First-principles data

pristine TiN(100), Mo(CO)6 adsorbed on a full inhibitor layer of pyridine (bound by pyridine → C5H4N* + ½ H2; 4.5 per nm²), less one molecule per cell,, supercell area 1.78 nm², p_gas = 10 Pa | transition-state theory on r2SCAN+rVV10 (remark: not checked against measurements; its electronic state is in doubt; with estimated vibrations) | log10(equilibrium coverage) of the molecularly adsorbed species at 250 °C, as a fraction of sites and with reactions neglected: -8.4